Computed values

Calculations on the (11-20) surface of YInP2 (R-3m) (8.0 Å film) with PBE yield a γ_surf of 0.79 J/m². Calculations on the (110) facet of chalcopyrite ZnSiAs2 (7.9 Å film) with rSCAN (remark: doubtful: it includes the strain energy of another functional's geometry) yield a γ_surf of 0.76 J/m². With r2SCAN, we obtain for a thin film exposing the (10-10) face of TaNb2N3 (about 7 Å thick ({11-20} on the underlying hexagonal axes), with C for the outermost N) a DOS near E_F (about ±0.2 eV) of 0.534 states/eV per atom. With r2SCAN, we obtain for the (110) facet of fcc ScH2 (6.7 Å film) a DOS near E_F (about ±0.2 eV) of 0.260 states/eV per atom. Calculations on the (100) facet of Cu2Sb-type MnAlGe (P4/nmm, tetragonal) (7.7 Å film) with LDA (remark: doubtful: it includes the strain energy of another functional's geometry) yield a γ_surf of 1.88 J/m². Calculations on W-site Bi in Ta2WMo2C5 (P3m1, trigonal) (1 in 4) with PBE yield a DOS near E_F (about ±0.4 eV) of 0.401 states/eV per atom. With PBEsol, we obtain for La-site Ca in LaBC (I4mm, tetragonal) (1 in 8) a ΔE_sub of 1.37 eV. When Si (Fd-3m) is measured, the work function is 4.85 eV (single crystal, (001) face, 2x1 reconstructed clean surface). Calculations on the (001) facet of Si-II (4.6 Å film) with PBEsol yield a work function Φ of 3.85 eV. Calculations on the (110) facet of SrSi2 (I4_1/amd, tetragonal) (7.7 Å film) with PBE+D3(BJ) yield a work function Φ of 3.31 eV. Calculations on Te-site As in SbScSe2Te (R3m, rhombohedral) (1 in 7) with PBE+D3(BJ) yield a calculated maximum gap around the Fermi energy of 0.352 eV and a calculated E_gap (HOMO-LUMO) of 0.000 eV. With PBE, we obtain for the (111) facet of L12 La3In (Pm-3m, cubic) (14.7 Å film) a DOS near E_F (about ±0.2 eV) of 1.367 states/eV per atom. When HgGa2Se4 (I-4) is measured, the band gap is 1.95 eV (300 K, unpolarized, optical absorption). With PBE, we obtain for HgGa2Se4 (C2, monoclinic) a calculated band gap of 1.18 eV. With PBEsol, we obtain for the (100) surface of HfZrO4 (I-4m2) (4.0 Å film) a γ_surf of 0.89 J/m². With PET-OMat-S (machine-learned potential), we obtain for neutral Au on the Cu site in L12 Cu3Au (32-atom cell, Au-rich) a formation energy E_f of 0.06 eV. With r2SCAN, we obtain for half-Heusler ScPdSb a formation energy per atom of -1.15 eV per atom. Calculations on the (100) surface of MgIn3 (I4/mmm) (11.5 Å film) with PBE+D3(BJ) yield a work function Φ of 3.95 eV.